{"formula": "InGaAlN3", "sg": "P3m1, trigonal", "case": "[0001] axis strained uniaxially by -2.4%", "xc": "HSE06@PBE", "calculated smallest direct gap [eV]": 2.102}